Q: What does MS-B86bl give for a two-dimensional structure of PdSe4Sn?
A: The VBM depth below vacuum is 5.6 eV.

Q: What does N12 give for RhSbSe4 in C2/m?
A: The electron effective mass m* is 2.22 m_0.

Q: What does r²SCAN+D3(BJ) give for Mg3N2 (11-20) in #167 (thickness t = 5.4 Å)?
A: The conduction band minimum below the vacuum level is 2.3 eV.

Task: estimate the HSE06 result for CGaMo2 MAX phase (10-10) in #194 (thickness t = 13.1 Å).
Answer: work function 4.0 eV

Q: What does r²SCAN give for an Os_Fe center in ε-FeSi (substituted fraction x = 1/16)?
A: The energy of substitution is 0.0 eV.

Task: estimate the r²SCAN result for F3Pb (001) in #225 (thickness t = 13.5 Å).
Answer: calculated band gap 2.3 eV

Task: estimate the r²SCAN result for a Cu_Al[0] center (12-fold site) in Al4Cu2Ir in #65 (28 atoms per supercell, pure elements as reference).
Answer: ΔE_f 0.9 eV

Task: estimate the HSE06 result for a V_Cu[0] center (next to 12 Cu) in Cu7Ge in #225 (32 atoms per supercell).
Answer: density of electronic states g(E) within roughly 0.4 eV on either side of the Fermi level 0.209 states/eV per atom

Q: What does MACE-MPA-0 (machine-learned potential) give for Mn6SiGe in P4/mmm?
A: The cell volume per atom is 11 Å³/atom.

Task: estimate the r²SCAN+SOC result for MoTiV2 (110) in #225 (thickness t = 8.6 Å).
Answer: density of electronic states g(E) within roughly 0.2 eV on either side of the Fermi level 1.603 states/eV per atom

Task: estimate the LDA result for a V_Ga[0] center (site 4 of 4) in ordered Ga0.5Al0.5Se0.875S0.125 in #156 (48 atoms per supercell).
Answer: calculated largest gap near E_F 0.952 eV and calculated E_LUMO − E_HOMO 0.000 eV

Q: What does PBEsol give for a neutral Au vacancy in K2AuBr4 in P4/mmm (28-atom cell, from the pure elements)?
A: The ΔE_f is 0.3 eV.

Task: estimate the r²SCAN result for Sb substituting for P (site 1 of 2) in ZnP2 in Pna21 (1 in 16).
Answer: lattice parameter along the a axis 9.280 Å, unit cell dimension b 5.171 Å, lattice parameter c 5.068 Å, mean distance between the dopant and its 4 nearest neighbours 2.525 Å and volume change per atom 3.026 %

Q: What does HSE06 give for a Ta_Fe center in L12 Fe3Pt in #221 (substituted fraction x = 1/24) (remark: doubtful: the run may have ended in a false, metastable or unconverged electronic or spin state)?
A: The density of electronic states g(E) within roughly 0.4 eV on either side of the Fermi level is 0.342 states/eV per atom and the spin polarisation of the electronic states near the Fermi level is -37.49 %.

Q: What does WC give for Pb substituting for Ge in Pd6Ge2As in P31m (1 in 12) (remark: doubtful: it includes the strain energy of another functional's geometry)?
A: The energy of substitution is 1.2 eV.

Q: What does HSE06 give for CuNi2Ru (11-20) in #160 (thickness t = 6.4 Å)?
A: The calculated band gap is 0.0 eV.

Q: What does r²SCAN+SOC give for AlBa2 in #189?
A: The density of electronic states g(E) within roughly 0.2 eV on either side of the Fermi level is 1.188 states/eV per atom.

Task: estimate the HSE12s result for Ba4BiI5 (100) in #71 (thickness t = 5.2 Å).
Answer: conduction band minimum below the vacuum level 2.1 eV

Q: What does PBEsol give for Cs2ReFBr5 in I4mm (remark: not the ground state)?
A: The calculated largest gap near E_F is 0.620 eV and the calculated E_LUMO − E_HOMO is 0.620 eV.

Q: What does PBEsol+SOC give for Mg3MnO4 in #139 (remark: not the ground state)?
A: The density of electronic states g(E) within roughly 0.2 eV on either side of the Fermi level is 0.074 states/eV per atom, the highest spin moment of any atom is 4.383 μB and the magnitude of the largest atomic orbital magnetic moment is 0.002 μB.

Task: estimate the r²SCAN result for a Ti_Sc center in AgBa2O4Sc in #123 (substituted fraction x = 1/4).
Answer: lattice parameter along the a axis 4.094 Å, lattice parameter c 8.378 Å, mean distance between the dopant and its 6 nearest neighbours 1.991 Å and volume change per atom -2.057 %

Task: estimate the r²SCAN+D3(BJ)-ATM+SOC result for AuPt2Zn7 (11-20) in #156 (thickness t = 8.5 Å).
Answer: density of electronic states g(E) within roughly 0.2 eV on either side of the Fermi level 0.332 states/eV per atom

Task: estimate the HSE06 result for In3MgY4 (100) in #139 (thickness t = 7.9 Å) (remark: doubtful: it includes the strain energy of another functional's geometry).
Answer: surface energy γ 1.0 J/m^2

Task: estimate the PBEsol result for a slab model of the (101) surface of Ag2In (around 8 Å thick, {610} surface in the parent cubic setting, substitutional Sn on the outermost In sites).
Answer: average nearest-neighbor distance 2.859 Å, geometric thickness (center to center of the outermost atoms) 7.550 Å and nearest-neighbour separation between a substitutional atom and the host film 2.873 Å

Task: estimate the LDA result for a Nb_Hf center in Heusler HfNi2Sn (substituted fraction x = 1/8).
Answer: density of electronic states g(E) within roughly 0.4 eV on either side of the Fermi level 0.515 states/eV per atom

Q: What does PBEsol give for the (100) surface of SrCuGaN in P4/nmm (11.2 Å film)?
A: The work function is 2.8 eV.

Task: estimate the r²SCAN result for a neutral Pt vacancy (next to 2 Mo and 10 Pt) in MoPt5 in P-62m (36-atom cell, Pt-rich).
Answer: ΔE_f 0.9 eV

Q: What does WC give for NiCu2Al2 in Cm (remark: doubtful: it includes the strain energy of another functional's geometry)?
A: The ΔE_f is -0.3 eV/atom.

Q: What does SCAN give for a V_Zr[0] center in FeZn4Zr in #216 (24 atoms per supercell) (remark: doubtful: the moment doesn't fit the electron count, so bands are partly filled on this k-mesh)?
A: The cell spin magnetic moment is 6.248 μB and the highest spin moment of any atom is 2.677 μB.

Q: What does PBEsol give for a W_Ti center (next to 5 C and 1 N) in CNNbTi in #12 (substituted fraction x = 1/12)?
A: The density of electronic states g(E) within roughly 0.4 eV on either side of the Fermi level is 0.390 states/eV per atom.

Q: What does LAK give for Pb7S5Se2 (110) in #2 (thickness t = 8.2 Å)?
A: The conduction band minimum below the vacuum level is 3.4 eV.

Task: estimate the MACE-MPA-0 (machine-learned potential) result for a V_Ga[0] center (next to 1 Ga and 3 Se) in ordered GaSe0.5S0.5 in #166 (32 atoms per supercell, pure elements as reference) (remark: doubtful: it includes the strain energy of another functional's geometry).
Answer: ΔE_f 2.0 eV